Y2TiNiCu2Al3 in Amm2 / SevenNet-l3i5 (machine-learned potential) / bulk modulus 92 GPa
HfAuZn₄ in P6/mmm / DFT-PBEsol / bulk modulus 125 GPa